matlockite-type strontium fluorobromide (P4/nmm, #129) by r2SCAN+rVV10 -> average volume per atom 21.5 Å^3/atom
Sr₂AuGa₃ (P6̄m2, #187) by r2SCAN meta-GGA -> average volume per atom 25.8 Å^3/atom